Simulation summary

formula  system  functional  remark  result
N2H4 adsorbed on Ge(100)-(2×1), with one Cl on each dimer atom  coverage 0.78 per nm², intact  r²SCAN+rVV10  -  shortest adsorbate–surface N–Ge distance 2.08 Å; shortest N-H···Cl hydrogen bond length, from adsorbate H to acceptor Cl 2.33 Å; largest Δd(N-H) on adsorption 0.015 Å; largest-magnitude change in N-N bond length on adsorption (signed) 0.002 Å
Al(CH3)F2 on the (100) surface of rhodium  -  rev-vdW-DF2  this method missed its lab check on binding energies; some starts fell apart, so it may be short-lived  harmonic free energy of adsorption at 10 Pa and 200 °C 0.00 eV; harmonic free energy of adsorption at 10 Pa and 300 °C 0.25 eV; harmonic free energy of adsorption at 10 Pa and 400 °C 0.49 eV